{"compound": "AlAsS4", "space_group": "I-4", "method": "r2SCAN+rVV10", "calculated band gap [eV]": 1.87}
{"compound": "Te3Se", "space_group": "P4/mmm", "method": "r2SCAN+rVV10", "absorption of a small sphere in water (400 to 700 nm) [μm²/μm³]": 1.7, "absorption of a small sphere in water (700 to 1350 nm) [μm²/μm³]": 0.31}
{"compound": "La2NiCu3Sb4", "space_group": "P-4m2", "method": "DFT (r2SCAN)", "interband ε2 (3 eV)": 13, "interband ε2 (5 eV)": 8.2}
{"compound": "Tl3MgIn3Br8", "space_group": "R-3m", "method": "r2SCAN+rVV10", "mean Bader charge (Tl) [e]": 0.67, "mean Bader charge (Mg) [e]": 1.72, "mean Bader charge (In) [e]": 0.73, "mean Bader charge (Br) [e]": -0.74}
{"compound": "Ca3CdS4", "space_group": "P4/mmm", "method": "hybrid DFT (HSE06)", "calculated least direct gap [eV]": 2.84, "calculated band gap with spin-orbit coupling [eV]": 2.55}
{"compound": "La4CoIn", "space_group": "C2/m", "method": "DFT (r2SCAN)", "states at the Fermi level [per eV per atom]": 0.85}
{"compound": "Mn2TiTe4", "space_group": "C2/m", "method": "DFT (r2SCAN)", "sizes of spin moments (with spin-orbit coupling, Mn) [μB]": 4.29, "sizes of spin moments (with spin-orbit coupling, Ti) [μB]": 1.01, "net spin moment (with spin-orbit coupling) [μB per formula unit]": 10.02}
{"compound": "K4ScNp3O12", "space_group": "C2/m", "method": "r2SCAN+U", "other spins edge below the valence band top [eV]": 1.09, "other spins edge above the conduction band bottom [eV]": 0.04}
{"compound": "Sr3AuZn3", "space_group": "C2/m", "method": "DFT (r2SCAN)", "mean Bader basin volume (Sr) [Å³]": 22.8, "mean Bader basin volume (Au) [Å³]": 34.8, "mean Bader basin volume (Zn) [Å³]": 32.2}
{"compound": "Cu7Ag3", "space_group": "P4/mmm", "method": "DFT (r2SCAN)", "mean interband ε2 from 800 to 2500 nm": 8.9}
{"compound": "Mg5Pd4Al4", "space_group": "I4/m", "method": "DFT (r2SCAN)", "elastic constant (C16) [GPa]": 3.4}
{"compound": "Ba4InReO8", "space_group": "Cmmm", "method": "DFT (r2SCAN)", "density [g/cm³]": 7.08}
{"compound": "Y2Cr2O7", "space_group": "I41/a", "method": "r2SCAN+U", "mean spins with what they induce (Cr) [μB]": 2}
{"compound": "KS6Br", "space_group": "P-1", "method": "r2SCAN+rVV10 shifted to the HSE06 gap", "refractive index at 589 nm (at 23° from b)": 1.92, "refractive index at 589 nm (at 33° from c)": 2.02, "refractive index at 589 nm (at 3° from a)": 2.54}
{"compound": "Ba2HgO2At2", "space_group": "C2/m", "method": "r2SCAN+rVV10", "mean electron mass [m_e]": 0.39}
{"compound": "MnN4H8Cl2", "space_group": "C2/m", "method": "r2SCAN+rVV10", "mean electron mass [m_e]": 4.70}